Simulation summary

At the r²SCAN level, a (110) slab of La5Sn3 intermetallic (space group I4/mcm) (top layer a half-occupied layer of La, then La2Sn2) shows a WF of 2.96 eV.
According to r²SCAN, a (11-20) slab of Ir3Se8 (iridium selenide) (space group R-3) (top layer Se, then Se and Ir2Se2) has a WF of 5.37 eV.